Within HISS, Co3Pt2Ni4 in C2/m (remark: doubtful: the cells may be in different spin or electronic states, so their differences needn't come from the stated change) is found to have a net moment of 1.17 μB per atom.

Within SevenNet-0 (machine-learned potential), a neutral Sn vacancy (site 2 of 2) in MgSnSb in P1 (24-atom cell, from the pure elements) (remark: doubtful) is found to have a defect formation energy of 1.07 eV.

the (001) YIrGa surface in #62 (3.8 Å film) was studied in HSE03 (remark: doubtful: it includes the strain energy of another functional's geometry), where its surface energy equals 1.29 J/m².

Bi substituting for Se in KAcSeTe in R3m (1 in 7) was studied in r2SCAN, where its lattice constant a equals 4.753 Å, its lattice constant c equals 23.79 Å, its mean distance from the doped site to its 6 nearest neighbours equals 3.475 Å and its change in volume per atom equals 1.893 %.

Within r2SCAN, a substitutional indium impurity at the silicon site in Fe6CSi2 in #189 (1 in 6) is found to have a lattice constant a of 6.226 Å, a lattice constant c of 2.920 Å, a mean distance from the doped site to its 9 nearest neighbours of 2.560 Å and a change in volume per atom of 4.131 %.

Within r2SCAN, the (010) surface of Ca6Pd5Ag in Cmmm (7.4 Å film) is found to have a mean distance to the nearest neighbour of 2.964 Å, a distance between the film's outermost nuclei of 5.206 Å and a shortest distance between two atoms of 2.868 Å.

Within r2SCAN+rVV10, a substitutional molybdenum impurity at the zirconium site in ZrSe3 (zirconium triselenide) in #11 (1 in 12) (remark: doubtful: the moment doesn't fit the electron count, so bands are partly filled on this k-mesh) is found to have a calculated gap between filled and empty levels of 0.000 eV.

Within LDA, a substitutional phosphorus impurity at the oxygen site (6-fold site) in Ca6SnO8 in #225 (1 in 16) is found to have a net spin moment of the cell of 1 μB and a largest spin moment on one atom of 0.619 μB.

Within r2SCAN+D3(BJ)-ATM, a substitutional bismuth impurity at the magnesium site in Li2MgBr4 in #65 (1 in 8) (remark: doubtful: differences from other cells or methods may come from unequal k-meshes, smearings or other settings) is found to have a largest spin moment on one atom of 0.427 μB.

A substitutional bismuth impurity at the silicon site (6-fold site) in ScIr6Si4 in #187 (1 in 12) was studied in PBEsol, where its density of states within about 0.4 eV of the Fermi level equals 0.369 states/eV per atom.

the (0001) WNi3 surface in #194 (8.4 Å film) was studied in r2SCAN, where its surface energy equals 2.42 J/m².

Within r2SCAN, La2Pd4P3 in #5 is found to have a density of states within about 0.4 eV of the Fermi level of 0.233 states/eV per atom.

A neutral Ti vacancy (site 2 of 6) in Ti4O in Pmmm (30-atom cell) was studied in EV93 (remark: doubtful: the average over energy may be far from the value at the Fermi level itself, and can even change the other way), where its density of states within about 0.4 eV of the Fermi level equals 0.809 states/eV per atom.

A neutral vacancy on the molybdenum sublattice in ordered W0.5Mo0.5Al in #99 (32-atom cell, from the pure elements) was studied in PBEsol, where its defect formation energy equals 3.16 eV.

Within r2SCAN, a substitutional titanium impurity at the molybdenum site in NbMoCN in #187 (1 in 8) is found to have a density of states within about 0.4 eV of the Fermi level of 0.406 states/eV per atom.

A substitutional magnesium impurity at the sodium site (6-fold site) in Fr2Na3I5 in #12 (1 in 9) was studied in PBEsol, where its substitution energy equals 2.13 eV.

The (100) surface of CaNiSiGe2 in I4mm (4.2 Å film) was studied in PBEsol, where its work function equals 4.21 eV.

Within HSE06, Ir4SeO7 in #1 (far pair) (remark: doubtful: it includes the strain energy of another functional's geometry) is found to have an interaction energy of the pair (negative for attraction) of -0.730 eV.

ordered Ga0.75Al0.125In0.125As0.75Sb0.25 in #6 was studied in PBEsol, where its reflectance at 589 nm equals 44.27 %, its refractive index at 589 nm equals 4.444, its extinction coefficient at 589 nm equals 1.503, its refractive index at 193 nm equals 0.939 and its extinction coefficient at 193 nm equals 2.459.

HfGeO4 in P4/nbm was studied in HSE06+BSE, where its binding energy of the lowest direct exciton equals 0.762 eV, its energy of the lowest bright exciton equals 5.146 eV, its onset of strong absorption (10 per μm) equals 4.995 eV, its reflectance at 589 nm equals 12.97 % and its refractive index at 589 nm equals 2.126.

Within r2SCAN, a neutral Ca vacancy (8-fold site) in Ca3Au4Sn in R-3m (32-atom cell) is found to have a density of states within about 0.4 eV of the Fermi level of 0.355 states/eV per atom.

A substitutional zinc impurity at the palladium site in Sc4RhPd2In in #166 (1 in 8) was studied in r2SCAN, where its density of states within about 0.4 eV of the Fermi level equals 0.591 states/eV per atom.

A substitutional indium impurity at the bismuth site in La4Bi2AsN2 in #12 (1 in 6) was studied in PET-OMat-S (machine-learned potential), where its substitution energy equals 0.48 eV.

Within HSE06, the (110) surface of Fe2CoPt3 in P2/m (9.2 Å film) is found to have a density of states within about 0.2 eV of the Fermi level of 0.266 states/eV per atom, a spin polarisation near the Fermi level of -26.03 % and a largest spin moment on one atom of 3.670 μB.

Within PET-OMat-S (machine-learned potential), LaPd8In2 in #2 is found to have a lowest optical phonon at the zone centre (negative if imaginary) of 56.17 cm⁻¹.

B substituting for Si in Si2GeSn in Fmm2 (1 in 16) was studied in HSE06 (remark: doubtful), where its substitution energy equals 1.17 eV.

Ga substituting for Zn in Na2CaZn2O4 in C2/m (1 in 6) was studied in r2SCAN, where its lattice constant a equals 11.15 Å, its lattice constant b equals 3.355 Å, its lattice constant c equals 8.175 Å, its mean distance from the doped site to its 4 nearest neighbours equals 1.891 Å and its change in volume per atom equals 1.197 %.

Within HSE06+D3, a sheet of Al2S2Se in C2/m (2 layers) is found to have a mean distance to the nearest neighbour of 2.288 Å, a height between the outermost atoms of 7.390 Å and a mean spacing of the layers of 4.673 Å.

A neutral vacancy on the palladium sublattice in K2PdF3Cl in #38 (28-atom cell) was studied in vdW-DF, where its net spin moment of the cell equals 2 μB and its largest spin moment on one atom equals 0.646 μB.

The (101) surface of Hf4ZnGa in P4/mcc (6.1 Å film) was studied in rev-vdW-DF2, where its density of states within about 0.2 eV of the Fermi level equals 1.030 states/eV per atom.

An isolated sheet of NbMoS2Se2 in #8 (1 layer) was studied in rVV10, where its cleavage energy equals 0.51 J/m².

the (100) ordered Cd0.8Zn0.2Se0.2Te0.8 surface in #119 (6.7 Å film) was studied in HSE06, where its mean distance to the nearest neighbour equals 2.698 Å, its distance between the film's outermost nuclei equals 5.019 Å and its shortest distance between two atoms equals 2.618 Å.